formula, symmetry, system, functional, remark, result
Mg₂In₂O₅, "R3m, rhombohedral", [0001] axis strained uniaxially by +1.5%, DFT-r2SCAN, -, lowest optical-branch frequency at the BZ center (negative for an imaginary mode) 65.48 cm⁻¹; ⟨ε_∞⟩ 3.659; n_∞ (orientational average) 1.913; birefringence (n_e − n_o) -0.055
Nb4ZnGaC2, P-6m2, -, SevenNet-0 (machine-learned potential), -, modulus of rigidity (Hill average) 49.68 GPa; Hill Young's modulus E_H 133.9 GPa; elastic tensor component C11 204.9 GPa; elastic tensor component C12 108.2 GPa; elastic tensor component C13 122.0 GPa; elastic tensor component C33 202.5 GPa
Au₄Cu, "I4/mmm, tetragonal", -, BEEF-vdW, -, cell volume per atom 17.4 Å^3/atom
Ti₆Ge₂Si, "P6̄2m, hexagonal", -, DFT-PBEsol, -, E_f -0.72 eV atom⁻¹
Ta₂Ni₄Al₃Ga₃, "I4/mmm, tetragonal", -, DFT-PBEsol, -, cell volume per atom 13.2 Å^3/atom
GaAl₃As₂PSb, "Pm, monoclinic", -1% (001) biaxial strain, GFN1-xTB (tight binding), -, lowest optical-branch frequency at the BZ center (negative for an imaginary mode) -36.26 cm⁻¹
CaPd₂PSi, "I4mm, tetragonal", -, rev-vdW-DF2, -, density of electronic states g(E) within roughly 0.2 eV on either side of the Fermi level 0.450 states/eV per atom
Sr₄SeTe₂S, "Cmmm, orthorhombic", -, LDA+SOC, -, E_f -1.93 eV atom⁻¹
HfZrS₄, "P3̄m1, trigonal", +2.25% (0001) biaxial strain, DFT (LDA), -, cell volume per atom 21.6 Å^3/atom
ZnS, "P6₃mc, hexagonal", "+3% biaxial strain parallel to (0001), zero out-of-plane strain", Stillinger-Weber (force field), -, strain energy E_s 17.17 meV/atom; average in-plane stress (σ_xx + σ_yy)/2 (tensile > 0) 4.574 GPa
YAg₂GaS₄, "I4̄, tetragonal", -, DFT-r2SCAN, without LO-TO splitting, maximum zone-center phonon frequency (no LO-TO splitting) 347 cm⁻¹
CdZn4SSe4, Imm2, -, DFT-r2SCAN, -, E_f -0.84 eV atom⁻¹
ZrVW₂, "P4/mmm, tetragonal", -, DFT-r2SCAN, without LO-TO splitting, maximum zone-center phonon frequency (no LO-TO splitting) 291 cm⁻¹
MoCu₂Al, "Cmmm, orthorhombic", -, DFT-HSE06, -, density of electronic states g(E) within roughly 0.4 eV on either side of the Fermi level 0.219 states/eV per atom
YTaO₄, "I4₁/amd, tetragonal", -, PET-MAD-S 1.6+D3(BJ) (machine-learned potential), -, elastic tensor component C44 37.57 GPa; ν_H 0.344; aggregate compressional wave velocity V_P 5.627 km s⁻¹; transverse acoustic velocity v_T in polycrystalline form 2.747 km s⁻¹; Debye temperature from elastic constants 376.8 K
VCr₂SiC₄, "P3m1, trigonal", -, DFT-HSE06, -, lowest optical-branch frequency at the BZ center (negative for an imaginary mode) 119.6 cm⁻¹
B₇N₅As₂, "I4̄m2, tetragonal", -, MACE-MPA-0 (machine-learned potential), doubtful: it relaxed to a cell whose proportions differ from the given one's by over 8%, bulk modulus 279 GPa
EuZnSi, "P6₃/mmc, hexagonal", -, PBEsol+U, -, density of electronic states g(E) within roughly 0.2 eV on either side of the Fermi level 0.282 states/eV per atom; spin polarization around the Fermi energy 64.66 %; largest on-site spin moment 6.720 μ_B
LiMgP, R-3m, -, DFT-PBEsol, -, bulk modulus 51 GPa
MoTaS₂Se₂, "P6̄m2, hexagonal", -, r2SCAN+D3(BJ), -, density of electronic states g(E) within roughly 0.2 eV on either side of the Fermi level 0.451 states/eV per atom; modulus of rigidity (Hill average) 33.10 GPa; Hill Young's modulus E_H 82.54 GPa; elastic tensor component C11 196.3 GPa; elastic tensor component C12 54.83 GPa; elastic tensor component C13 10.19 GPa
LaIr, "R3̄m, rhombohedral", -, DFT-PBEsol, -, E_f -0.45 eV atom⁻¹
AgTi₄, "I4/mmm, tetragonal", -, DFT-r2SCAN, -, density of electronic states g(E) within roughly 0.2 eV on either side of the Fermi level 1.216 states/eV per atom
CaB₂SiO₆, "R3̄, rhombohedral", -, TM, -, cell volume per atom 9.5 Å^3/atom
Ta2NbCN2, Pm, +4.5% shear strain between [100] and [010], PET-OMat-S (machine-learned potential), -, lowest optical-branch frequency at the BZ center (negative for an imaginary mode) 141.9 cm⁻¹